* Ca$_3$Cu$_2$Zn$_2$Sb$_4$ [P-3m1, No. 164]: r2SCAN volume 24.3 Å³ per atom
* Sm$_6$ReO$_{12}$ [P2$_1$/c, No. 14]: r2SCAN volume 14.7 Å³ per atom
* Zr4NbN7 [C2/m]: HSE06 volume 11.7 Å³ per atom
* MnGa$_2$Al$_2$ [Pn-3m, No. 224]: r2SCAN volume 17.5 Å³ per atom
* TiMo$_2$C$_2$ [R-3m, No. 166]: r2SCAN volume 11.5 Å³ per atom
* La$_3$Al$_4$O$_7$ [C2/m, No. 12]: r2SCAN volume 13.0 Å³ per atom
* NaInSn$_2$P$_4$ [I-4, No. 82]: r2SCAN volume 26.4 Å³ per atom
* Mg6Be24Se25S5 [Pm]: r2SCAN+rVV10 volume 17.3 Å³ per atom
* Sn$_2$As$_5$ [C2/m, No. 12]: r2SCAN volume 30.6 Å³ per atom
* Li$_3$Mg$_2$CdBi$_3$ [Imm2, No. 44]: r2SCAN+rVV10 volume 25.9 Å³ per atom
* NbW$_3$ [Immm, No. 71]: r2SCAN volume 16.3 Å³ per atom
* BaYAlTiO$_6$ [Cm, No. 8]: HSEsol volume 11.1 Å³ per atom